DFT results

Cr2Pt9Cu [I4/mmm], I4/mmm order with 56% unlike pairs by PBEsol -> average DOS within approximately ±0.4 eV of the Fermi level 1.101 states/eV per atom, degree of spin polarisation around EF 36.13 %, max. atomic spin moment ms 2.463 μB, energy per atom referenced to the P4/mmm atomic arrangement -1.539 meV atom⁻¹